Simulation summary

With HSE06-D3(BJ)//r²SCAN+rVV10, we obtain for the reaction O-Ge(OEt)3* + H2O → O-Ge(OH)(OEt)2* + EtOH (co-reactant's ligand exchange; following O-H* + Ge(OEt)4 → O-Ge(OEt)3* + EtOH; the grafted Ge is bonded to one O of the surface) on α-cristobalite SiO2(101) slab with 4.9 single Si–OH groups per square nanometer of surface (slab area 1.63 nm² per cell) (remark: r2SCAN+rVV10 missed its lab check on barriers; a higher saddle may lie on the way) an activation barrier (from the adsorbed state) of 1.02 eV, a transition-state energy (relative to the separated reactants) of 0.27 eV, a reverse barrier (from the adsorbed products) of 0.78 eV and an overall barrier (largest rise from any state to a later one, desorption included) of 1.08 eV.